| formula | symmetry | functional | modulus of rigidity (Hill average) [GPa] | Young's modulus E in the Hill approximation [GPa] | elastic modulus C11 [GPa] | elastic modulus C12 [GPa] | elastic modulus C13 [GPa] | elastic modulus C33 [GPa] |
|---|---|---|---|---|---|---|---|---|
| ZnSiN₂ | #156 | PET-OMat-S (machine-learned potential) | 89.97 | 227.7 | 291.2 | 109.7 | 75.36 | 352.6 |